{"formula": "RbNpSe2", "sg": "R-3m", "xc": "r²SCAN+rVV10", "avg. Bader charge (Rb) [e]": 0.79, "avg. Bader charge (Np) [e]": 1.80, "avg. Bader charge (Se) [e]": -1.29}
{"formula": "Rh5Te8", "sg": "P-3m1", "xc": "r2SCAN", "avg. Bader charge (Rh) [e]": -0.17, "avg. Bader charge (Te) [e]": 0.11}
{"formula": "La-Co-Ga compound LaCo3Ga2", "sg": "P6/mmm, No. 191", "xc": "r2SCAN", "avg. Bader charge (La) [e]": 1.35, "avg. Bader charge (Co) [e]": -0.35, "avg. Bader charge (Ga) [e]": -0.14}
{"formula": "Rh-Au-Bi compound RhAuBi6", "sg": "C2/m, No. 12", "xc": "r²SCAN+rVV10", "avg. Bader charge (Rh) [e]": -0.59, "avg. Bader charge (Au) [e]": -0.67, "avg. Bader charge (Bi) [e]": 0.21}
{"formula": "Ba-Pt-Au compound Ba7PtAu4", "sg": "Cm, No. 8", "xc": "r2SCAN", "avg. Bader charge (Ba) [e]": 1.12, "avg. Bader charge (Pt) [e]": -1.74, "avg. Bader charge (Au) [e]": -1.53}
{"formula": "Mg-Mn-Pd compound Mg4MnPd15", "sg": "P4/mmm, No. 123", "xc": "r2SCAN", "avg. Bader charge (Mg) [e]": 1.62, "avg. Bader charge (Mn) [e]": 0.99, "avg. Bader charge (Pd) [e]": -0.50}
{"formula": "titanium tantalum antimonide Ti2TaSb", "sg": "Ama2, No. 40", "xc": "r2SCAN", "avg. Bader charge (Ti) [e]": 0.89, "avg. Bader charge (Ta) [e]": -0.28, "avg. Bader charge (Sb) [e]": -1.50}
{"formula": "Ba5Yb8Zn4O21", "sg": "I4/m", "xc": "r2SCAN", "avg. Bader charge (Ba) [e]": 1.53, "avg. Bader charge (Yb) [e]": 2.10, "avg. Bader charge (Zn) [e]": 1.24, "avg. Bader charge (O) [e]": -1.40}
{"formula": "1:2 ordered perovskite Ba3CaTa2O9", "xc": "r2SCAN", "avg. Bader charge (Ba) [e]": 1.60, "avg. Bader charge (Ca) [e]": 1.57, "avg. Bader charge (Ta) [e]": 2.96, "avg. Bader charge (O) [e]": -1.37}
{"formula": "rubidium thallium manganese fluoride Rb2TlMn2F7", "sg": "I4/mmm, No. 139", "xc": "r²SCAN+U", "avg. Bader charge (Rb) [e]": 0.90, "avg. Bader charge (Tl) [e]": 0.88, "avg. Bader charge (Mn) [e]": 1.64, "avg. Bader charge (F) [e]": -0.85}
{"formula": "Ba-Al compound Ba3Al11", "sg": "Immm, No. 71", "xc": "r2SCAN", "avg. Bader charge (Ba) [e]": 1.04, "avg. Bader charge (Al) [e]": -0.28}
{"formula": "cesium rhodium cadmium hydride CsRhCdH6", "sg": "P312, No. 149", "xc": "r2SCAN", "avg. Bader charge (Cs) [e]": 0.84, "avg. Bader charge (Rh) [e]": 0.18, "avg. Bader charge (Cd) [e]": 0.87, "avg. Bader charge (H) [e]": -0.32}
{"formula": "cesium zirconium selenide Cs2ZrSe3", "sg": "Cmcm, No. 63", "xc": "r²SCAN+rVV10", "avg. Bader charge (Cs) [e]": 0.80, "avg. Bader charge (Zr) [e]": 1.97, "avg. Bader charge (Se) [e]": -1.19}
{"formula": "Ba2InGa3Al4", "sg": "P-4m2", "xc": "r2SCAN", "avg. Bader charge (Ba) [e]": 1.18, "avg. Bader charge (In) [e]": -0.85, "avg. Bader charge (Ga) [e]": -1.32, "avg. Bader charge (Al) [e]": 0.61}
{"formula": "Sr2SnO(PO4)2", "sg": "C2/c, No. 15", "xc": "r2SCAN", "avg. Bader charge (Sr) [e]": 1.70, "avg. Bader charge (Sn) [e]": 2.65, "avg. Bader charge (P) [e]": 3.87, "avg. Bader charge (O) [e]": -1.53}
{"formula": "barium tin bismuth oxide Ba7SnBi2O2", "sg": "I4/mmm, No. 139", "xc": "r²SCAN+rVV10", "avg. Bader charge (Ba) [e]": 1.27, "avg. Bader charge (Sn) [e]": -2.16, "avg. Bader charge (Bi) [e]": -1.86, "avg. Bader charge (O) [e]": -1.49}
{"formula": "Fr2AuOH", "sg": "P2_1/m, No. 11", "xc": "r²SCAN+rVV10", "avg. Bader charge (Fr) [e]": 0.82, "avg. Bader charge (Au) [e]": -0.79, "avg. Bader charge (O) [e]": -1.34, "avg. Bader charge (H) [e]": 0.49}
{"formula": "C10H18Cl2CoN6", "sg": "P-1, No. 2", "xc": "r²SCAN+rVV10", "avg. Bader charge (Co) [e]": 1.21, "avg. Bader charge (C) [e]": 0.27, "avg. Bader charge (N) [e]": -0.98, "avg. Bader charge (H) [e]": 0.18, "avg. Bader charge (Cl) [e]": -0.69}
{"formula": "C13H20N2O", "sg": "P-1, No. 2", "xc": "r²SCAN+rVV10", "avg. Bader charge (C) [e]": 0.21, "avg. Bader charge (H) [e]": 0.06, "avg. Bader charge (O) [e]": -1.26, "avg. Bader charge (N) [e]": -1.31}
{"formula": "Sc-Hf-Zn-Ga compound ScHfZnGa", "sg": "F-43m, No. 216", "xc": "r2SCAN", "avg. Bader charge (Sc) [e]": 1.39, "avg. Bader charge (Hf) [e]": 0.96, "avg. Bader charge (Zn) [e]": -1.00, "avg. Bader charge (Ga) [e]": -1.36}
{"formula": "Li2PtPoO6", "sg": "Pnn2, No. 34", "xc": "r2SCAN", "avg. Bader charge (Li) [e]": 0.91, "avg. Bader charge (Pt) [e]": 1.74, "avg. Bader charge (Po) [e]": 2.84, "avg. Bader charge (O) [e]": -1.07}
{"formula": "AuF5", "sg": "C2/c", "xc": "r²SCAN+rVV10", "avg. Bader charge (Au) [e]": 2.15, "avg. Bader charge (F) [e]": -0.43}
{"formula": "Nb-Ru-Ir-Zn compound NbRuIrZn", "sg": "F-43m, No. 216", "xc": "r2SCAN", "avg. Bader charge (Nb) [e]": 1.50, "avg. Bader charge (Ru) [e]": -0.59, "avg. Bader charge (Ir) [e]": -1.29, "avg. Bader charge (Zn) [e]": 0.39}
{"formula": "zirconium iridium silicide Zr4Ir7Si6", "sg": "Im-3m, No. 229", "xc": "r2SCAN", "avg. Bader charge (Zr) [e]": 1.84, "avg. Bader charge (Ir) [e]": -1.45, "avg. Bader charge (Si) [e]": 0.47}
{"formula": "V-Mo-Sn compound V2MoSn", "sg": "P4/mmm, No. 123", "xc": "r2SCAN", "avg. Bader charge (V) [e]": 0.59, "avg. Bader charge (Mo) [e]": -0.51, "avg. Bader charge (Sn) [e]": -0.66}
{"formula": "Ac3AlVS7", "sg": "P63", "xc": "r2SCAN", "avg. Bader charge (Al) [e]": 2.35, "avg. Bader charge (Ac) [e]": 2.11, "avg. Bader charge (V) [e]": 1.27, "avg. Bader charge (S) [e]": -1.42}
{"formula": "MgZrRh2", "sg": "P4/mmm", "xc": "r2SCAN", "avg. Bader charge (Mg) [e]": 1.59, "avg. Bader charge (Zr) [e]": 1.61, "avg. Bader charge (Rh) [e]": -1.60}
{"formula": "AlSb", "sg": "P42/mnm", "xc": "r²SCAN+rVV10", "avg. Bader charge (Al) [e]": 1.80, "avg. Bader charge (Sb) [e]": -1.80}
{"formula": "barium silver tin arsenide BaAg2SnAs", "sg": "I4mm, No. 107", "xc": "r²SCAN+rVV10", "avg. Bader charge (Ba) [e]": 1.30, "avg. Bader charge (Ag) [e]": -0.19, "avg. Bader charge (Sn) [e]": -0.07, "avg. Bader charge (As) [e]": -0.84}
{"formula": "Sc-Pt-Zn compound Sc2PtZn", "sg": "Fm-3m, No. 225", "xc": "r2SCAN", "avg. Bader charge (Sc) [e]": 1.59, "avg. Bader charge (Pt) [e]": -2.38, "avg. Bader charge (Zn) [e]": -0.80}
{"formula": "indium protactinium tantalum oxide In2PaTaO8", "sg": "Cmmm, No. 65", "xc": "r2SCAN", "avg. Bader charge (In) [e]": 2.03, "avg. Bader charge (Pa) [e]": 2.99, "avg. Bader charge (Ta) [e]": 3.04, "avg. Bader charge (O) [e]": -1.26}
{"formula": "Sr2RuTaO6", "sg": "Fm-3m", "xc": "r2SCAN", "avg. Bader charge (Sr) [e]": 1.64, "avg. Bader charge (Ru) [e]": 1.61, "avg. Bader charge (Ta) [e]": 2.90, "avg. Bader charge (O) [e]": -1.30}